Calculated properties

When a C atom (in C9H9O3Ru; bonded to 2 H, C and Ru, and to Ru of the surface) of the adsorbed product of the step Ru(dmbd)(CO)3 → C9H9O3Ru* + H* (Ru(dmbd)(CO)3 dissociates at a C-H bond of one of the diene's methyls; dmbd = 2,3-dimethylbutadiene) on bare Ru(0001) (coverage 0.99 per nm²) is calculated with PBEsol ΔSCF on r²SCAN+rVV10 geometries (remark: not checked against measurements; the product may have lower forms), the core-level C 1s binding-energy shift (relative to C bonded to 2 H, C and Ru in gaseous Ru(dmbd)(CO)3, after adding the adsorbate-free surface's work function) is -0.62 eV.